First-principles data

Q: What does PBEsol give for a neutral Ga vacancy defect (Vac_{Ga}) in Ag₂InGaSe₄ in C2 (+2.4% biaxial strain in the (110) plane, 32-atom supercell)?
A: The calculated gap between filled and empty levels is 0.000 eV.

Task: estimate the PBE result for the (111) surface of NbIr3 in Pm-3m (6.8 Å film).
Answer: density of states within about 0.2 eV of the Fermi level 0.850 states/eV per atom

Task: estimate the PBE result for GaAlNP in P3m1.
Answer: lattice constant a 3.493 Å and lattice constant c 5.848 Å

Task: estimate the PBE+D3(BJ) result for a neutral Bi vacancy defect (Vac_{Bi}) (site 1 of 3) in Bi₃SbTe₆ in Cm (30-atom supercell, referenced to the pure elements).
Answer: formation energy 2.43 eV